{"formula": "Ga dangling bond with three N back-bonds plus an added Cl atom near the interface between SiO2 and the polar faces of GaN", "case": "0.6 Å into the GaN from interface 1, the Ga face, (0001), of GaN against SiO2", "xc": "HISS", "remark": "one site in one model; the site was built around H, so may be tight; a lower structure may be missing; the passivant doesn't stay bonded at the defect; the defect moves or rebonds away from this site; not checked against measurements", "final-minus-initial energy of the passivation reaction, exchanging atoms with molecular Cl2, at E_F = E_v + E_g/2 of GaN [eV]": -1.29, "passivation energy ΔE_pass with HCl as precursor and 1/2 H2 as by-product (negative = exothermic), E_F at midgap of GaN [eV]": -0.27}
{"formula": "near-interface Si DB (three Si back bonds) with extra Cl in HfSiO4/Si(001)", "case": "0.6 Å into the Si from interface 2, the lower (001) face of Si against HfSiO4", "xc": "HSE06 hybrid DFT", "remark": "one site in one model; the site was built around H, so may be tight; a lower structure may be missing; not checked against measurements", "defect passivation energy with chemical potentials set by Cl2 molecules (Fermi energy at Si midgap, negative if exothermic) [eV]": -2.51, "reaction energy for passivation by HCl with release of 1/2 H2 (E_F at Si mid-gap, negative = exothermic) [eV]": -1.53}